DFT results

Formula	Case	Functional	Remark	Ionization potential [eV]
GeS₄Sb₂	sheet	LDA	doubtful	6.05